Simulation summary

| Formula | Functional | Remark | Result |
|---|---|---|---|
| the reaction HCOOH* → CHOH* + O* on Ru(10-11) | RPBE//rev-vdW-DF2 | - | barrier height from the adsorbed reactant to the transition state 0.46 eV; energy of the activated complex relative to the reactant in the gas phase 0.45 eV |
| breakdown of CCHCHCH(O)CC already adsorbed on molybdenum (321) into CCHCHCHO* and C2* | rev-vdW-DF2 | this method missed its lab check; the barrier may be too low, as DFT didn't follow the whole path | barrier height from the adsorbed reactant to the transition state 0.50 eV |